- V3Co [Pm-3n, No. 223], Sb-for-Co substitution, 1 in every 8 substituted: vdW-DF3-opt2 density of states within about 0.4 eV of the Fermi level 1.140 states/eV per atom
- Hf5Ga [Cmmm, No. 65], Ge-for-Ga substitution, 1 in every 6 substituted: r2SCAN meta-GGA density of states within about 0.4 eV of the Fermi level 0.948 states/eV per atom
- ZrSi2 [P2_1/m, No. 11]: HSE06 hybrid DFT density of states within about 0.4 eV of the Fermi level 0.234 states/eV per atom
- Ta2Ni3 [P4/nmm, No. 129], Nb-for-Ta substitution (10-fold site), 1 in every 16 substituted: HISS density of states within about 0.4 eV of the Fermi level 0.302 states/eV per atom
- Ag5Cu6Al [Cm, No. 8], neutral Ag monovacancy (next to 7 Ag and 6 Cu), 36-atom simulation cell: BEEF-vdW density of states within about 0.4 eV of the Fermi level 0.283 states/eV per atom
- RhCoZnGa [F-43m, No. 216], neutral Ga monovacancy, 32-atom simulation cell: DFT (PBEsol) (remark: doubtful) density of states within about 0.4 eV of the Fermi level 0.958 states/eV per atom
- In4Al2N5As [Cm]: HSE06 hybrid DFT density of states within about 0.4 eV of the Fermi level 0.051 states/eV per atom
- Ta5V2C7 [R-3m, No. 166], W-for-Ta substitution (site 3 of 3), 6.67% W substitution: r²SCAN+SOC density of states within about 0.4 eV of the Fermi level 0.386 states/eV per atom
- Sr2Ir3AgSn4 [P-4m2, No. 115], neutral Ag antisite on the Sn site (site 1 of 3), 30-atom simulation cell: r²SCAN+SOC density of states within about 0.4 eV of the Fermi level 0.576 states/eV per atom
- Ni9Si2Sb [P4/mmm, No. 123]: rVV10 density of states within about 0.4 eV of the Fermi level 0.662 states/eV per atom, shear modulus (Hill average) 84.74 GPa, Young's modulus (Hill average) 221.1 GPa, elastic constant C11 280.6 GPa, elastic constant C12 141.2 GPa, elastic constant C13 145.3 GPa
- V3InO6 [R3, No. 146]: r2SCAN meta-GGA density of states within about 0.4 eV of the Fermi level 0.374 states/eV per atom, spin polarisation near the Fermi level 100 %, largest spin moment on one atom 1.923 μB, energy of mixing from In2O3 and V2O3 in the R-3c structure 47.06 meV/atom
- Sr4Zn [Pm-3m]: r²SCAN+SOC density of states within about 0.4 eV of the Fermi level 1.258 states/eV per atom
- W2B [I4/mcm, No. 140], Ga-for-W substitution, 1 in every 16 substituted: HSE06 hybrid DFT density of states within about 0.4 eV of the Fermi level 0.377 states/eV per atom
- Sc4PdGa3 [Pmm2, No. 25]: optB88-vdW density of states within about 0.4 eV of the Fermi level 0.808 states/eV per atom
- ZrFeCo4 [F-43m, No. 216], Zn-for-Fe substitution, 1 in every 4 substituted: r2SCAN meta-GGA density of states within about 0.4 eV of the Fermi level 0.914 states/eV per atom, spin polarisation near the Fermi level -55.48 %, net spin moment of the cell 31.52 μB, largest spin moment on one atom 3.113 μB
- Ca4MnCoTa2O12 [P-1]: r2SCAN meta-GGA density of states within about 0.4 eV of the Fermi level 0.167 states/eV per atom, spin polarisation near the Fermi level -45.19 %, largest spin moment on one atom 2.976 μB
- TaNb2CN2 [P3m1], O substituting for C (site 1 of 2), 1 in 8: DFT (PBEsol) density of states within about 0.4 eV of the Fermi level 0.299 states/eV per atom
- Mg19Sn2In3 [P1], close pair: TM density of states within about 0.4 eV of the Fermi level 0.430 states/eV per atom
- Nb3VTe8, freestanding sheet: r²SCAN+rVV10 (remark: not the ground state) density of states within about 0.4 eV of the Fermi level 0.416 states/eV per atom, spin polarisation near the Fermi level 12.35 %, largest spin moment on one atom 2.028 μB
- Au5Cu3Sn8 [P-3m1, No. 164], neutral Sn antisite on the Au site (site 2 of 3), 48-atom simulation cell: HSE06 hybrid DFT density of states within about 0.4 eV of the Fermi level 0.321 states/eV per atom
- CaAu6Zn6 [C2/m, No. 12]: HSE06 hybrid DFT density of states within about 0.4 eV of the Fermi level 0.251 states/eV per atom
- ZrAlMoN3 [I4mm, No. 107]: r2SCAN meta-GGA density of states within about 0.4 eV of the Fermi level 0.401 states/eV per atom
- Ag4Cu5 [Cm]: HSE06 hybrid DFT density of states within about 0.4 eV of the Fermi level 0.243 states/eV per atom
- ordered Sn0.1875Ge0.8125 [Cm, No. 8], neutral Ge monovacancy (site 6 of 13), 48-atom simulation cell: revTPSS density of states within about 0.4 eV of the Fermi level 0.167 states/eV per atom
- BaCrNiAs2 [I-4m2, No. 119]: r2SCAN meta-GGA (remark: doubtful) density of states within about 0.4 eV of the Fermi level 0.392 states/eV per atom, spin polarisation near the Fermi level 82.85 %, largest spin moment on one atom 2.874 μB
- La7Bi3N2 [I4/mmm], neutral Bi-on-La antisite (site 1 of 3), 24-atom cell: WC density of states within about 0.4 eV of the Fermi level 0.715 states/eV per atom
- Sr3PtSn3 [P-1, No. 2], Sb-for-Sn substitution (next to 1 Pt and 1 Sn), 1 in every 12 substituted: HSE06 hybrid DFT density of states within about 0.4 eV of the Fermi level 0.323 states/eV per atom
- YAuSi [P6_3/mmc, No. 194]: TM density of states within about 0.4 eV of the Fermi level 0.455 states/eV per atom
- Co7Pd2Ni [P3m1], Cu substituting for Co (site 4 of 7), 14.3% Cu: vdW-DF density of states within about 0.4 eV of the Fermi level 0.960 states/eV per atom, spin polarisation near the Fermi level -61.64 %, net spin moment of the cell 11.08 μB, largest spin moment on one atom 1.742 μB
- Sb3Se4 [R-3m, No. 166], neutral Se monovacancy (3-fold site), 49-atom simulation cell: rev-vdW-DF2 density of states within about 0.4 eV of the Fermi level 0.357 states/eV per atom
- Pd8In2Bi [P4/mmm, No. 123], neutral Bi self-interstitial, 33-atom simulation cell: HSEsol density of states within about 0.4 eV of the Fermi level 0.271 states/eV per atom
- Ag5Al7 [Pm], Pt substituting for Ag (site 4 of 5), 1 in 10: r²SCAN+SOC density of states within about 0.4 eV of the Fermi level 0.298 states/eV per atom